compound	symmetry	system	theory	remark	specific surface energy [J/m²]
PtCuAl(11-20) surface	P-3m1	slab thickness = 6.4 Å	rev-vdW-DF2	doubtful: it includes the strain energy of another functional's geometry	1.6
BeCdO2(110) surface	I-42d	slab thickness = 9.8 Å	PET-OMat-S+D3(BJ) (machine-learned potential)	-	1.3
Ni2AuZn	Pmmn	(100) surface, 6.4 Å film	PET-OMat-S (machine-learned potential)	-	1.3
HfCoPt2	I4/mmm	(100) surface, 7.8 Å film	HSE06	doubtful: it includes the strain energy of another functional's geometry	2.5
MgCdZnTe3(010) surface	Cm	slab thickness = 4.5 Å	HSE06	-	0.2
LaCuZnGa2(100) surface	I-4m2	slab thickness = 6.4 Å	r2SCAN	-	1.3
Ag5Al(10-10) surface	P-62m	slab thickness = 17.1 Å	HSE06	doubtful: it includes the strain energy of another functional's geometry	0.9
Zr4VN4(101) surface	I4/m	slab thickness = 7.6 Å	r2SCAN+rVV10	doubtful: it includes the strain energy of another functional's geometry	2.6
Co4AgSe8(001) surface	F-43m	slab thickness = 5.0 Å	r2SCAN+rVV10	doubtful: it includes the strain energy of another functional's geometry	0.6
TaMo3	P4/nmm	(100) surface, 9.5 Å film	HSE06	doubtful: it includes the strain energy of another functional's geometry	3.8
AlB2-type zirconium diboride(10-11) surface	P6/mmm	slab thickness = 8.6 Å	HSE06	doubtful: it includes the strain energy of another functional's geometry	3.1
Zr2NbAu(110) surface	P4/mmm	slab thickness = 7.3 Å	r2SCAN	-	1.8